Calculated properties

| crystal | symmetry | system | theory | result |
|---|---|---|---|---|
| stannite Cu2ZnGeSe4 | I-42m | (110) surface, ending in Cu2Se2 over ZnGeSe2 and, on the other side, ending in ZnGeSe2 over Cu2Se2 | DFT-r2SCAN | mean surface energy γ 0.48 J/m²; mean direction-averaged surface stress (tensile positive) 0.7 N/m |
| orthorhombic In3Se2 | Fdd2, No. 43 | (101) surface plane, terminated by a half layer of In over Se and, on the other side, terminated by In over Se, a half layer of In and Se | r2SCAN+rVV10 | mean surface energy γ 0.48 J/m²; mean direction-averaged surface stress (tensile positive) -0.6 N/m |
| tetragonal Al2BiAs | I-42d, No. 122 | (101) surface plane, terminated by a half layer of Bi over Al | r2SCAN+rVV10 | mean surface energy γ 0.98 J/m²; occupied surface-state level above the bulk VBM 0.46 eV; energy separation of unfilled surface states below the conduction-band bottom 0.50 eV; mean direction-averaged surface stress (tensile positive) 1.0 N/m |
| monoclinic Mn6N | C2/m, No. 12 | (001) surface plane, terminated by N over 3 Mn and, on the other side, terminated by 3 Mn over 3 Mn | DFT-r2SCAN | mean surface energy γ 1.71 J/m²; mean direction-averaged surface stress (tensile positive) 1.0 N/m |